First-principles data

[SevenNet-0 (machine-learned potential)] La₂Co₂Ge₂N in C2/m (remark: without LO-TO splitting): highest Γ-point phonon frequency = 670 cm^-1